G0W0 from r2SCAN (with r2SCAN's spin-orbit coupling added) predicts that Ag2HgSnSe2S2 (No. 5) has a computed direct bandgap E_g,dir (G0W0 with SOC) of 0.65 eV and a computed ΔE_g (direct minus fundamental, SOC-corrected G0W0) of 0.00 eV.